PBEsol run on Ba3GaO4F (space group I4/mcm) finished: Hill-averaged shear modulus GH = 40.10 GPa, E_VRH = 103.9 GPa, elastic stiffness coefficient c11 = 117.9 GPa, elastic stiffness coefficient c12 = 67.12 GPa, elastic stiffness coefficient c13 = 60.80 GPa
HSE06 run on Cd3N2 (space group C2/m, No. 12), keeping the Ca3N2 lattice finished: electronic DOS in a window of about ±0.4 eV centered on the Fermi energy = 0.147 states/eV per atom
HSE06 run on Sr3SbBr3 (space group Pm-3m) finished: formation energy = -1.98 eV atom⁻¹
LDA run on Ir2ZnAl (space group I4/mmm, No. 139) finished: electronic DOS in a window of about ±0.4 eV centered on the Fermi energy = 0.327 states/eV per atom
SG4 run on ordered Ga0.5Al1.5PBi (space group R3m, No. 160), biaxially strained by +1.5% in the (0001) plane finished: volume = 26.0 A^3/atom
r2SCAN run on ScAgGa (space group P-6m2, No. 187), ε_[1-100] = -0.75%, uniaxial finished: volume = 18.3 A^3/atom
HSE06 run on ordered Ge0.5Si0.5C (space group R3m, No. 160), ε_[0001] = -0.5%, uniaxial finished: theoretical Eg^dir = 2.968 eV
BEEF-vdW run on BaCaSnBi (space group Pmmm, No. 47) finished: theoretical band gap Eg = 0.00 eV
PBEsol run on NaCuGa2O4 (space group P-6m2) finished: formation energy = -1.48 eV atom⁻¹
PBEsol+SOC run on CuAgCoBr4 (space group I-4, No. 82), ε_[110] = +3%, uniaxial finished: largest atomic spin magnetic moment = 2.324 μ_B, largest absolute orbital contribution to an atom's magnetic moment = 0.175 μ_B
r2SCAN run on NbCu2 (space group P6/mmm, No. 191) finished: volume = 13.5 A^3/atom
r2SCAN+SOC run on LaRh2Si2N (space group I4/mmm, No. 139), biaxially strained by +3% in the (100) plane finished: volume = 16.3 A^3/atom
SOGGA11 run on VGe2 (space group I4/mmm, No. 139) finished: electronic DOS in a window of about ±0.2 eV centered on the Fermi energy = 0.479 states/eV per atom, mean Fermi speed = 4.546 10⁵ m/s
PBEsol run on NaCu2PSeS3 (space group Cm, No. 8) finished: ε∞ (isotropic average) = 8.032, direction-averaged n(0) = 2.834
r2SCAN+D3(BJ) run on Nb2HgCl6 (space group C2/m, No. 12) finished: density ρ = 4.662 g/cc, average nearest-neighbour interatomic distance = 2.521 Å, cell length a = 12.98 Å, b lattice parameter = 3.217 Å, lattice parameter c = 10.24 Å, β (conventional cell) = 93.58 °
HSE06 run on BaCaAuGa (space group R3m, No. 160), keeping the BaCaIrGa lattice finished: electronic DOS in a window of about ±0.2 eV centered on the Fermi energy = 0.682 states/eV per atom